## zinc-blende GaN, Sn at the N position, 1 in 27
DFT-LDA results
remark: doubtful: it includes the strain energy of another functional's geometry
substitution energy E_sub: 9.04 eV

## Al2H3P3O9 (P63/m), N at the O position (2-fold site), 1 in 18
SevenNet-0 (machine-learned potential) results
substitution energy E_sub: 4.59 eV

## LuIn2GaO6 (R3), Cl substituting for O (site 1 of 2), 1 in 24
DFT (PBE) results
remark: doubtful
substitution energy E_sub: 3.22 eV

## IrNbTa2 (Fm-3m), Ti at the Nb position, 1 in 8
DFT (r2SCAN) results
substitution energy E_sub: 0.34 eV

## Hf3Se5S, Te at the S position in a sheet, 1 in 4
DFT (PBEsol) results
substitution energy E_sub: 1.27 eV

## TaTe2 (P63/mmc), Se at the Te position, 1 in 16
PBE+D3(BJ) results
remark: doubtful: the cells may differ in a second way, such as a distortion that only some of them made, so their differences needn't come from the stated change
substitution energy E_sub: -0.74 eV

## PtTe2, V substituting for Pt in a sheet, 1 in 12
DFT (PBE) results
substitution energy E_sub: 1.01 eV

## Sn2TiS6 (P-3m1), Zr at the Sn position, 1 in 8
rev-vdW-DF2 results
substitution energy E_sub: -2.94 eV

## pyrargyrite Ag3SbS3 (R3c), Pb substituting for Sb, 1 in 4
PBE+D3 results
remark: doubtful: it includes the strain energy of another functional's geometry
substitution energy E_sub: -0.03 eV

## GaB2N3 (Imm2), S substituting for N (3-fold site), 1 in 15
DFT-LDA results
remark: doubtful: it includes the strain energy of another functional's geometry
substitution energy E_sub: 4.35 eV

## InAgTe2 (R-3m), Mg at the In position, 1 in 7
DFT (r2SCAN) results
substitution energy E_sub: -0.65 eV

## ZnCd3Te4 (P-43m), Se at the Te position, 1 in 16
PW91 results
remark: doubtful: it includes the strain energy of another functional's geometry
substitution energy E_sub: -0.43 eV

## AgYMg (P31m), Au at the Ag position (9-fold site), 1 in 9
DFT (r2SCAN) results
substitution energy E_sub: -1.41 eV

## Au5Sb (R32), Si at the Sb position, 1 in 4
PET-MAD-S 1.6 (machine-learned potential) results
substitution energy E_sub: 0.05 eV

## AlInSc3N5 (R3m), Hg at the Al position, 1 in 4
DFT (r2SCAN) results
remark: doubtful: it includes the strain energy of another functional's geometry
substitution energy E_sub: 6.85 eV

## Pb2Sn4S3Se3 (Pm), Bi substituting for Se (site 1 of 3), 1 in 6
r2SCAN+rVV10 results
substitution energy E_sub: 1.83 eV